According to HSE06 on r²SCAN geometries, an O atom (neighbours Ga at 1.80 Å (which has 3 O), Zn at 1.97 Å (4 O), Zn at 2.00 Å (4 O); 2.63 Å from the defect) at an O vacancy (charge +1; the missing O was bonded to 2 Ga and 1 Zn; nearest metals Ga at 1.8 Å, Ga at 1.8 Å, Zn at 2.2 Å, Ga at 3.2 Å and In at 3.4 Å) in low-density a-InGaZnO4 (ρ = 5.24 g/cm³) (remark: a learned potential made the glass; this form is never the stable one in HSE06) has an atomic s spin population ρ_s in the PAW sphere of 0.006 electrons and an atomic p spin population (PAW sphere) of 0.053 electrons. According to RPBE//rev-vdW-DF2, the decomposition of chemisorbed or physisorbed Si3H8 to surface-bound SiH3SiH2SiH2 and H on Ni/Si-terminated NiSi(111) has an E_TS − E(gas-phase reactant) of 0.38 eV. According to hybrid DFT (HSE06), the F–H complex (F_i–H_i) in wurtzite gallium nitride (P6_3mc) (charge +1, spin 1/2, about C1 symmetry, nucleus: N with 4 Ga at 1.93 to 1.96 Å, 2.56 Å from the atom with the most spin) (remark: a lower, rearranged state exists) has a PAW-sphere p spin population of the atom of 0.053 electrons. According to DFT (r2SCAN), the Σ29 (423)[11-2] coincidence site lattice symmetric tilt boundary in fcc rhodium has a largest cavity radius, center to nearest nucleus of 2.19 Å. According to r²SCAN+rVV10, the reaction [C5HF6O2]* + Mo(CO)6 → [C5HF6O2]Mo(CO)5* + CO at a full inhibitor layer of hexafluoroacetylacetone (enol) (bound by Hhfac → C5HO2F6* + ½ H2; 2.6 per nm²) on clean Mo(110) surface (simulation cell cross-section 1.54 nm²) (remark: not checked against measurements) has a reaction energy from the separated reactants to the adsorbed products of 2.69 eV and an overall reaction energy, separated reactants to separated products of 2.70 eV. According to r²SCAN ΔSCF on r²SCAN+rVV10 geometries, a C atom (in C3H9Si; bonded to 3 H and Si; C-Si 1.90 Å) of the adsorbed product of the step SiMe3Cl → SiMe3* + Cl* on clean α-Al2O3(0001) slab (areal coverage of 0.73 per square nanometer) (remark: its lab check passed, but had no case like this; the product may have lower forms) has an E_B(C 1s) (adsorbate-free surface E_vac = 0, calibrated to one experimental line) of 289.51 eV. At the r²SCAN+rVV10 level, the etch step (*N)2(*NH)Si(OCH3) + HF(g) → (*N)2SiF(OCH3)···*NH2 (HF adding across the Si-N back bond (to *NH)) on (0001) surface of β-Si3N4 terminated by NH2 (6.0 nm⁻²) and NH (6.0 nm⁻²) (supercell cross-section 1.50 nm²) shows a length of the newly formed Si–F bond in the product of 1.74 Å and a length of the newly formed N–H bond in the product of 1.04 Å. At the scalar-relativistic LDA level, a pair of neutral S and Te atoms in vacuum (lowest state found, referenced to the free atoms) (remark: not checked against measurements) shows a V(r = 0.7 Å) of 535.7 eV, a V(r = 0.8 Å) of 329.1 eV, a V(r = 0.9 Å) of 211.1 eV, a V(r = 1 Å) of 139.9 eV, a V(r = 1.1 Å) of 93.99 eV and a V(r = 1.2 Å) of 62.67 eV. According to DD-PBE0, a peroxide O-O bond arising from self-trapping of holes (net charge +2) in amorphous In-Ga-Zn-O with [In]:[Ga]:[Zn] = 5:1:3 (Fermi level at the conduction band minimum, against the perfect film) (remark: a learned potential made the glass; not checked against measurements, and a related check on crystals missed) has a standard deviation over sites at the top of the valence band of the formation energy (charge +2) of 0.26 eV. According to ωB97M-V//ωB97X-D3(BJ), the dissociative attachment of a free electron to AsH2I (gas phase, products AsHI⁻ and H) (remark: not checked against measurements) has a thermodynamic threshold energy at 0 K of 1.18 eV. At the ωB97M-V//r²SCAN+rVV10 level, the reaction Mo(CO)5* + H2 → Mo(CO)5(H2) (which leaves the surface) on hydroxylated monoclinic ZrO2(-111), with 4.5 bridging OH per nm², carrying the product of Mo(CO)6 → Mo(CO)5* + CO (simulation cell cross-section 1.33 nm²) (remark: not checked against measurements) shows a ΔE‡ (from the adsorbed state) of 0.97 eV, a transition-state energy relative to the separated reactants of 0.74 eV, a reaction energy from the separated reactants to the adsorbed products of 0.33 eV, an overall reaction energy, separated reactants to separated products of 1.03 eV and a ΔE_des (gaseous product) of 0.70 eV. At the transition-state theory on r²SCAN+rVV10 level, the reaction O-H* + Hf(NMe2)4 → O-Hf(NMe2)3* + HNMe2 (Hf(NMe2)4 = tetrakis(dimethylamido)hafnium) at a full inhibitor layer of 1,3-diisopropylimidazol-2-ylidene (bound by IiPr + H* → C9H17N2*; 0.7 per nm²) on amorphous SiO2 with 4.1 OH per nm² (1.45 nm² cell, gas at 10 Pa) (remark: not checked against measurements; one patch of a glass that a learned potential made; the slab has a lower form; with estimated vibrations) shows an E_A (Arrhenius) for volatile product desorption at 250 °C of 0.50 eV, a log₁₀ of the Arrhenius prefactor for desorption of the gaseous reaction product, in s⁻¹, at 250 °C of 16.8 and a log10 of the first-order rate constant for desorption of the gaseous product in s⁻¹ at 250 °C of 12.0.